Calculated properties

DFT (PBEsol) gives Cr on Al's site in wurtzite AlN (P63mc) (charge -1, 4 unpaired electrons) (remark: sensitive to a small gap between the defect's levels) a spring constant for stretching between chromium and the closest nitrogen atom of 8.9 eV/Å² and a k$_{stretch}$(Cr–N) for the 2nd–4th closest N atoms to Cr of 4.8 eV/Å².